First-principles data

According to hybrid DFT (HSE06), RbMg₄As₃ in P4/mmm, tetragonal (in the unit cell of RbMg₄Sb₃) has a mean distance to the closest neighbouring atom of 2.905 Å and an avg. 1NN shell distance (As site) of 2.786 Å.
At the DFT-PBEsol level, CeYLi₄In₂ in P4/mmm, tetragonal (in the unit cell of CeYAg₄In₂) shows a mean distance to the closest neighbouring atom of 3.002 Å and a mean Li-site bond distance (CN = 14) of 3.205 Å.
According to DFT (r2SCAN), MoRu₁₂ in Im3̄, cubic (under biaxial strain of +1.5% in the (001) plane, other dimensions fixed) has a mean distance to the closest neighbouring atom of 2.605 Å, a shortest Mo nearest-neighbour distance of 2.666 Å and a largest Mo–ligand distance in the first coordination shell of 2.697 Å.
At the DFT-PBEsol level, SrMnIrAs₂ in F222, orthorhombic (ε = +1.6% along [001], all other strain components zero) shows a mean distance to the closest neighbouring atom of 2.608 Å, a shortest Ir nearest-neighbour distance of 2.444 Å and a largest Ir–ligand distance in the first coordination shell of 2.444 Å.
According to hybrid DFT (HSE06), K2NiH4 in I4/mmm (+0.75% shear strain between [001] and [100]) has a mean distance to the closest neighbouring atom of 1.892 Å, a shortest Ni nearest-neighbour distance of 1.534 Å and a largest Ni–ligand distance in the first coordination shell of 1.534 Å.
According to DFT (r2SCAN), YTiNi in Pnma, orthorhombic (in the unit cell of ScTiNi) has a mean distance to the closest neighbouring atom of 2.368 Å and an avg. 1NN shell distance (Y site) of 2.601 Å.
According to DFT (r2SCAN), Ga₄N₂PAs in Cm, monoclinic ([010], [100] shear strain component = +3.38%) has a mean distance to the closest neighbouring atom of 2.075 Å, a shortest Ga nearest-neighbour distance of 1.955 Å and a largest Ga–ligand distance in the first coordination shell of 2.388 Å.
According to hybrid DFT (HSE06), La2Sc3GaN6 in Pm (on the lattice of Y2Sc3GaN6) has a mean distance to the closest neighbouring atom of 2.217 Å and a mean La-site bond distance (CN = 6) of 2.451 Å.